Q: What does r²SCAN+rVV10 give for UIClF (R3m, rhombohedral)?
A: The average Bader charge of U is 2.15 e, the average Bader charge of I is -0.60 e, the average Bader charge of Cl is -0.73 e and the average Bader charge of F is -0.82 e.